Computed values

We ran DFT (r2SCAN) on LaHfNbO6 (space group Imm2, orthorhombic) and found that its V/N is 11.8 Å³/atom.